First-principles data

OH-terminated α-cristobalite SiO2(101) bearing 4.9 single Si–OH groups per square nanometer, surface O atom (bonded to Si, and to Mo of the adsorbate; 0.3 Å below the adsorbate-free surface's top heavy atom) beside the adsorbed product of the step O-MoCl4* + BEt3 → O-MoEtCl3* + BEt2Cl (earlier: MoCl5 binds at O-H and loses Cl as HCl), coverage 0.61 per nm² by r2SCAN on r2SCAN+rVV10 geometries (remark: the product may have lower forms) -> ground-state Bader charge of O -1.27 e, final-state partial charge on O from Bader analysis, including the charge of the core hole -0.79 e
indium gallium zinc oxide [P2/m, monoclinic], Mg at the Zn position, Ga and Zn ordered in rows, charge 0 by r2SCAN -> average net Bader charge of 4 oxygen atoms at a distance of 2.0 Å from the defect centre -1.37 e, Bader charge on a single O atom at 2.2 Å from the defect centre -1.34 e, average net Bader charge of 2 gallium atoms at a distance of 3.1 Å from the defect centre 1.92 e, Bader charge on a single Zn atom at 3.2 Å from the defect centre 1.33 e, average net Bader charge of 2 zinc atoms at a distance of 3.3 Å from the defect centre 1.33 e, average net Bader charge of 4 gallium atoms at a distance of 3.3 Å from the defect centre 1.92 e
monoclinic zirconium(IV) oxide, Ag at the Zr position, charge -1 by r2SCAN -> Bader charge on a single O atom at 3.2 Å from the defect centre -1.30 e, Bader charge on a single Zr atom at 3.3 Å from the defect centre 2.65 e, Bader charge on a single Zr atom at 3.5 Å from the defect centre 2.65 e, average net Bader charge of 3 zirconium atoms at a distance of 3.6 Å from the defect centre 2.66 e, Bader charge on a single Zr atom at 4.0 Å from the defect centre 2.64 e
Si(100)-(2×1), with one OH and one H on each dimer, and every OH on the same side of the row, surface O atom (bonded to H and Si, and to Ta of the adsorbate; donating an H bond to O; 0.1 Å below the adsorbate-free surface's top heavy atom) beside intact adsorbed TaCl5, coverage 0.85 per nm² by r2SCAN on r2SCAN+rVV10 geometries -> ground-state Bader charge of O -1.47 e, final-state partial charge on O from Bader analysis, including the charge of the core hole -1.12 e
α-aluminum(III) oxide, Sb at the Al position, charge 0, atom: O with 3 Al at 1.81 to 1.91 Å, 1 Sb at 2.12 Å and 1 O at 2.32 Å, 2.1 Å from the defect by r2SCAN -> ground-state Bader charge of O -1.60 e, Bader charge difference Δq of O (defective minus pristine crystal) 0.07 e
monoclinic hafnium(IV) oxide [P21/c, monoclinic], complex formed by F at the O position and F at the O position, charge 0, on the O site with 3 Hf at 2.04 to 2.14 Å by r2SCAN -> Bader charge on a single O atom at 3.0 Å from the defect centre -1.28 e, Bader charge on a single O atom at 3.2 Å from the defect centre, the lower of 2 distinct values there -1.36 e, partial charge q from Bader analysis of one O atom 3.2 Å away from the defect center, the higher in signed value of 2 types there -1.29 e, Bader charge on a single Hf atom at 3.7 Å from the defect centre 2.18 e, Bader charge on a single O atom at 3.8 Å from the defect centre -1.29 e, Bader charge on a single O atom at 3.9 Å from the defect centre -1.28 e
wurtzite zinc monoxide [P63mc, hexagonal], complex formed by Sn at the Zn position and Ga at the Zn position, charge +1 by r2SCAN -> Bader charge on a single O atom at 1.4 Å from the defect centre -1.30 e, Bader charge on a single O atom at 2.3 Å from the defect centre -1.28 e, Bader charge on a single O atom at 2.4 Å from the defect centre -1.29 e, Bader charge on a single O atom at 2.5 Å from the defect centre -1.29 e, average net Bader charge of 2 zinc atoms at a distance of 2.9 Å from the defect centre 1.27 e, average net Bader charge of 3 oxygen atoms at a distance of 3.4 Å from the defect centre -1.28 e
tetragonal rutile tin(IV) oxide, complex formed by the Sn vacancy and the O vacancy, charge -2 by r2SCAN -> Bader charge on a single O atom at 2.2 Å from the defect centre -1.19 e, average net Bader charge of 2 oxygen atoms at a distance of 2.3 Å from the defect centre -1.19 e, Bader charge on a single O atom at 2.6 Å from the defect centre -1.24 e, Bader charge on a single Sn atom at 2.6 Å from the defect centre 2.45 e, Bader charge on a single Sn atom at 3.0 Å from the defect centre 2.47 e, average net Bader charge of 2 oxygen atoms at a distance of 3.1 Å from the defect centre -1.27 e
Ir(111) (clean surface), O atom (bonded to H and C, and to Ir of the surface) of intact adsorbed iPrOH, coverage 0.98 per nm² by r2SCAN on r2SCAN+rVV10 geometries -> ground-state Bader charge of O -1.15 e, final-state partial charge on O from Bader analysis, including the charge of the core hole -0.82 e, adsorbate's uptake of Bader electrons in response to core ionisation (overstates the charge transfer) 0.40
hydroxylated anatase TiO2(001) surface (4.7 terminal OH/nm²), surface O atom (bonded to H and Ti; accepting an H bond from O, donating an H bond to O; 0.1 Å below the surface's top heavy atom; O-Ti 1.77 Å; one of 3 alike) by r2SCAN on r2SCAN+rVV10 geometries (remark: the real surface's full reconstruction is left out) -> ground-state Bader charge of O -1.21 e, final-state partial charge on O from Bader analysis, including the charge of the core hole -0.76 e, spread of the O 1s initial-state shifts across like atoms (highest minus lowest) 0.16 eV
hafnium zirconate [Pc, monoclinic], complex formed by a H interstitial defect and Ga at the Hf position, polar orthorhombic phase, Hf and Zr in alternate (001) planes, charge -2, atom: O with 1 Ga at 1.97 Å, 2 Zr at 2.16 to 2.58 Å and 1 Hf at 2.28 Å, 2.0 Å from the defect by r2SCAN -> ground-state Bader charge of O -1.32 e, Bader charge difference Δq of O (defective minus pristine crystal) 0.01 e
Ru(0001) (clean surface), O atom (in O3Ru; bonded to Ru) of the adsorbed product of the step RuO4 → RuO3* + O*, coverage 0.99 per nm² by r2SCAN on r2SCAN+rVV10 geometries (remark: the product may have lower forms) -> ground-state Bader charge of O -0.63 e, final-state partial charge on O from Bader analysis, including the charge of the core hole -0.51 e, adsorbate's uptake of Bader electrons in response to core ionisation (overstates the charge transfer) 0.94
Pt(111) (clean surface), O atom (in O3Ru; bonded to Ru, and to Pt of the surface; one of 2 alike) of the adsorbed product of the step RuO4 → RuO3* + O*, coverage 0.94 per nm² by r2SCAN on r2SCAN+rVV10 geometries (remark: the program warned about the relaxation's electronic state; the product may have lower forms) -> ground-state Bader charge of O -0.68 e, final-state partial charge on O from Bader analysis, including the charge of the core hole -0.55 e, adsorbate's uptake of Bader electrons in response to core ionisation (overstates the charge transfer) 0.90